Simulation summary

With our DFT code (r2SCAN, Freysoldt), we obtain for Sc–V_O pair (threefold O site) in polar-phase HfO2 for Δμ(O) = −3 eV (remark: Fermi level 2 eV below the conduction edge) a formation energy of 2.49 eV. With VASP (HSE06 single points, Freysoldt), we obtain for a monovacancy in ZrO2 (CN = 4 site, Δμ(O) = −2 eV) (remark: Fermi level 2 eV below the conduction edge) a formation energy of 3.93 eV.